{"formula": "PbCdSnTe3", "sg": "P3m1, #156", "case": "+2.4% isotropic strain within the (0001) plane", "xc": "DFT (LDA)", "electronic density of states near the Fermi level (within about 0.2 eV) [states/eV per atom]": 0.060}
{"formula": "Ti5RuFe4", "sg": "P4/mmm, #123", "case": "ε_[110] = +0.8%, uniaxial", "xc": "DFT (LDA)", "calculated band gap [eV]": 0.00}